DFT results

amorphous InGaZnO₄ with a low mass density of 5.53 g cm⁻³, In atom (bonded to 4 O; 3.28 Å from the defect) at an O vacancy holding one H (charge +1; as H on metal; the missing O was bonded to 1 In, 1 Ga and 2 Zn; nearest metals Ga at 1.9 Å, Zn at 2.0 Å, In at 2.3 Å, Zn at 2.6 Å and Ga at 3.5 Å) | r2SCAN meta-GGA (remark: such values missed their lab check, which had only other elements; a learned potential made the glass; the sign means little, as η is near 1) | ¹¹⁵In NQCC (C_Q) 186 MHz | EFG tensor asymmetry 0.99